Calculated properties

HSE06+D3 run on 4H-cadmium dibromide, 2D sheet, 4 layers thick finished: computed direct gap Eg,dir = 4.195 eV [lab value: bulk CdBr2 (R-3m): band gap = 4.5 eV]
DFT-HSE06 run on Cd5Zn3S8 in P3m1, Ag substituting for Cd (site 2 of 5), 1 in 15 (remark: doubtful: it includes the strain energy of another functional's geometry) finished: substitution energy = 2.39 eV
DFT-HSE06 run on OsSbTe(1 0 0) surface in P2_1/c, no. 14, 12.1 Å slab finished: computed direct gap Eg,dir = 0.625 eV
DFT-r2SCAN run on CdO3Sr2(0 1 0) surface in Immm, no. 71, 10.1 Å slab finished: CBM depth below vacuum = 1.69 eV
PET-MAD-S 1.6 (machine-learned potential) run on D019 Ir3W in P6_3/mmc, no. 194, neutral V_W, Ir-rich limit, 24-atom supercell finished: ΔEf = 1.67 eV
DFT (LDA) run on CuNi3Sn2Sb in Cm, (010) surface, 9.9 Å film (remark: doubtful: it includes the strain energy of another functional's geometry) finished: surface energy γ = 1.50 J m-2
DFT-r2SCAN run on FeSi-type RuSi in P213, Cr substituting for Ru, 1 in 16 finished: substitution energy = 0.86 eV
N12 run on FeGa3Ge2La3(10-10) surface in P-62m, no. 189, 6.2 Å slab finished: N(E) within ~0.2 eV of EF = 1.162 states/eV per atom
PET-OMAD-S (machine-learned potential) run on GeTe2Y3 in P-3m1, no. 164, neutral B_i, 24-atom supercell, referenced to the pure elements finished: ΔEf = 2.76 eV
DFT-r2SCAN run on HfN2Ti in I4_1/amd, no. 141, neutral V_Hf, simulation box of 32 atoms (remark: doubtful) finished: optical constant k at λ = 589 nm = 1.807
DFT (LDA) run on Ag4CuIn(1 1 0) surface in P4/mmm, no. 123, 4.2 Å slab (remark: doubtful: it includes the strain energy of another functional's geometry) finished: surface energy γ = 1.19 J m-2
DFT-r2SCAN run on MoRu2 in C2/m, (110) surface, 5.2 Å film finished: computed E_gap = 0.00 eV